DFT results

HSE06 ΔSCF gives an added P atom (bonded to 3 O at 1.59 to 1.64 Å; 4.3 Å into the amorphous SiO2 from the interface) at a Si dangling bond (backed by three O) with P in place of the Si (charge 0; 4.3 Å into the amorphous SiO2 from the interface) in a stack of SiO2 on Si(110) (remark: atoms' shifts narrowly missed their lab check; one small model of the interface) a P 2p3/2 BE (vs. Si VBM, calibrated to one measured peak) of 132.71 eV.